Calculated properties

Formula; Space group; System; Functional; Remark; ¹³⁹La isotropic hyperfine coupling constant [MHz]; b(¹³⁹La) (A∥ = a_iso + 2b) [MHz]
hexagonal lanthanum(III) oxide; P-3m1; vacancy-aluminum pair (V_O–Al_La), charge +1, spin 1/2, on the O site with 6 La at a mean 2.73 Å, about Cs symmetry, nucleus: La with 7 O at 2.32 to 2.73 Å, 7.43 Å from the atom with the most spin, mean of 2 alike; PBEsol on HSE06 geometries; the isotropic part lacks core polarization; 16.1; 0.17